{"formula": "Ba₂PAt", "sg": "R3̄m", "xc": "r2SCAN+rVV10", "mean net atomic charge of Ba from Bader analysis [e]": 1.35, "mean net atomic charge of P from Bader analysis [e]": -1.90, "mean net atomic charge of At from Bader analysis [e]": -0.79}
{"formula": "C₆H₆IKO₄S", "sg": "P2₁/c", "xc": "r2SCAN+rVV10", "elastic stiffness constant C46 [GPa]": 1.4}
{"formula": "ScSr₂F₇", "sg": "P2₁/c", "xc": "DFT-r2SCAN", "bulk modulus divided by modulus of rigidity": 2.04, "longitudinal speed of sound [km/s]": 5.44, "transverse sound velocity [km/s]": 2.97, "average sound velocity [km/s]": 3.31, "Debye temperature (ΘD) [K]": 413, "amorphous limit of the lattice thermal conductivity [W/m·K]": 1.1}
{"formula": "AuTc₂Zr₃", "sg": "P4/mmm", "xc": "DFT-r2SCAN", "resistivity–mean free path product along the worst axis [×10⁻¹⁶ Ω m²]": 12.7}
{"formula": "RbTlF4", "sg": "Pbcm", "xc": "DFT-r2SCAN", "mean atomic volume [Å3/atom]": 18.1}
{"formula": "Fe₅K₇S₁₀", "sg": "C2/c", "xc": "r2SCAN+rVV10", "maximum spin moment within an atomic sphere [Bohr magnetons]": 3.37, "mean spin splitting ⟨ΔEs⟩ of the filled bands (topmost 1 eV) [eV]": 0.012, "average spin splitting within 1 eV above the conduction band minimum [eV]": 0.004, "stabilization energy of the best altermagnetic state over the best competing magnetic state [meV per magnetic atom]": -2.3}
{"formula": "C₁₆H₁₅NO₈", "sg": "P1̄", "xc": "r2SCAN+rVV10", "mean net atomic charge of C from Bader analysis [e]": 0.42, "mean net atomic charge of H from Bader analysis [e]": 0.28, "mean net atomic charge of O from Bader analysis [e]": -1.23, "mean net atomic charge of N from Bader analysis [e]": -1.21}
{"formula": "Sc8RhZn2", "sg": "C2/m", "xc": "DFT-r2SCAN", "logarithmic volume derivative of the magnetic moment": 1.35, "bulk modulus [GPa]": 72.8}
{"formula": "CrCaP₂O₇", "sg": "P1̄", "xc": "r2SCAN+U", "elastic stiffness constant C44 [GPa]": 30.6, "elastic stiffness constant C55 [GPa]": 38.4, "elastic stiffness constant C66 [GPa]": 51.4, "elastic stiffness constant C14 [GPa]": 4.6, "elastic stiffness constant C15 [GPa]": -31.1, "elastic stiffness constant C16 [GPa]": -3.7}
{"formula": "TiTl₂I₄Br₂", "sg": "C2/m", "xc": "DFT-HSE06", "calculated electronic band gap [eV]": 1.73}
{"formula": "Zn₂Y", "sg": "Imma", "xc": "DFT-r2SCAN", "Y 4d orbital occupancy per atom": 2.6, "occupied Y 4d band center relative to the Fermi level [eV]": -1.87, "Zn 3d orbital occupancy per atom": 9.9, "occupied Zn 3d band center relative to the Fermi level [eV]": -7.22}
{"formula": "Bi₂In₈Zn", "sg": "Immm", "xc": "DFT-r2SCAN", "density of states at the Fermi energy including spin-orbit interaction [per eV per atom]": 0.45}
{"formula": "Cr₂GaSe₄", "sg": "Fd3̄m", "xc": "DFT-r2SCAN", "real part of the dielectric constant at a wavelength of 633 nm": 8.8, "ε″(633 nm)": 4.7}
{"formula": "RhNi₂Sb", "sg": "P4/mmm", "xc": "DFT-r2SCAN", "density of electronic states at εF [per eV per atom]": 0.52}
{"formula": "SrZn2As2", "sg": "Pnma", "xc": "DFT-r2SCAN", "formation energy relative to the convex hull [meV per atom]": 29, "cohesive energy [eV/atom]": 2.88, "calculated density [g/cc]": 5.57}
{"formula": "cesium ditungstate", "sg": "P2₁/c", "xc": "DFT-r2SCAN", "mean atomic volume [Å3/atom]": 17.0}
{"formula": "TlNa₄Br₅", "sg": "Immm", "xc": "r2SCAN+rVV10", "electron effective mass m* [mₑ]": 1.10}
{"formula": "HfSr₂O₄", "sg": "Pbam", "xc": "DFT-r2SCAN", "ΔEf [eV/atom]": -3.41}
{"formula": "MnMo₂Ta₃", "sg": "Cmmm", "xc": "DFT-r2SCAN", "resistivity–mean free path product along the worst axis [×10⁻¹⁶ Ω m²]": 9.90}
{"formula": "CsCaMnBr5", "sg": "C2/c", "xc": "DFT-HSE06", "calculated electronic band gap [eV]": 5.30}
{"formula": "Zn₅HfY₄", "sg": "P4/mmm", "xc": "DFT-r2SCAN", "elastic stiffness constant C11 [GPa]": 106, "elastic stiffness constant C12 [GPa]": 56.8, "elastic stiffness constant C13 [GPa]": 56.9, "elastic stiffness constant C33 [GPa]": 112, "elastic stiffness constant C44 [GPa]": 56.2, "elastic stiffness constant C66 [GPa]": 55.1}
{"formula": "Bi₂TmO₄Cl", "sg": "P4/mmm", "xc": "DFT-HSE06", "remark": "4f levels left out", "calculated min. direct gap [eV]": 2.80, "calculated electronic band gap Eg with SOC included [eV]": 2.31, "calculated spin-orbit-corrected direct band-gap energy [eV]": 2.65}
{"formula": "Zn₂AuCa₂P₃", "sg": "P6₃/mmc", "xc": "DFT-r2SCAN", "elastic stiffness constant C11 [GPa]": 154, "elastic stiffness constant C12 [GPa]": 67.4, "elastic stiffness constant C13 [GPa]": 35.1, "elastic stiffness constant C33 [GPa]": 116, "elastic stiffness constant C44 [GPa]": 36.2}
{"formula": "CaGaAs", "sg": "Pnma", "xc": "DFT-r2SCAN", "imaginary dielectric function ε2 (interband only) at 3 eV": 17, "imaginary dielectric function ε2 (interband only) at 5 eV": 9.1}
{"formula": "Ag6AuZn5", "sg": "Immm", "xc": "DFT-r2SCAN", "density of states at the Fermi energy including spin-orbit interaction [per eV per atom]": 0.27}
{"formula": "SnMn₂CrN", "sg": "P4/mmm", "case": "119Sn Mössbauer spectrum", "xc": "DFT-r2SCAN", "Sn IS vs. CaSnO₃ or SnO₂ [mm/s]": 1.75, "Mössbauer quadrupole splitting of tin [mm/s]": 0.07, "main component Vzz of the EFG tensor at Sn [×10²¹ V/m²]": -0.81, "(Vxx − Vyy)/Vzz at the Sn site": 0.00}
{"formula": "Sb₃As₂", "sg": "R3̄m", "xc": "r2SCAN+rVV10", "Drude plasma frequency [eV]": 10.01, "RMS Fermi velocity [×10⁵ m/s]": 15.0, "ρ0λ product [×10⁻¹⁶ Ω m²]": 7.56, "plasma frequency along the direction where it is lowest [eV]": 9.99, "plasma frequency along the direction where it is highest [eV]": 10.05, "resistivity–mean free path product along the best axis [×10⁻¹⁶ Ω m²]": 7.38}
{"formula": "CuTlRbCl₄", "sg": "P2₁/m", "xc": "r2SCAN+U+rVV10", "formation energy relative to the convex hull [meV per atom]": 54, "calculated density [g/cc]": 4.14, "DFT+SOC formation energy [eV/atom]": -1.240}
{"formula": "RhHgAgF₆", "sg": "P3̄1c", "xc": "r2SCAN+SOC", "band gap Eg including spin-orbit coupling (r2SCAN) [eV]": 1.03}
{"formula": "GaCa₅Si₂", "sg": "I4/mcm", "xc": "DFT-r2SCAN", "remark": "metallic, and in good metals electrons carry most of the heat", "bulk modulus divided by modulus of rigidity": 1.47, "longitudinal speed of sound [km/s]": 5.51, "transverse sound velocity [km/s]": 3.29, "average sound velocity [km/s]": 3.64, "Debye temperature (ΘD) [K]": 358, "amorphous limit of the lattice thermal conductivity [W/m·K]": 0.73}
{"formula": "La2Rh4IrB4", "sg": "Fmmm", "xc": "DFT-r2SCAN", "imaginary dielectric function ε2 (interband only) at 3 eV": 14, "imaginary dielectric function ε2 (interband only) at 5 eV": 10}
{"formula": "VO2F", "sg": "P1", "xc": "DFT-r2SCAN", "conduction-band effective mass at 3° to the b direction [mₑ]": 1.4, "electron effective mass at 5° from the normal to the bc plane [mₑ]": 12, "electron effective mass along a direction 4° from the reciprocal axis c* [mₑ]": 35}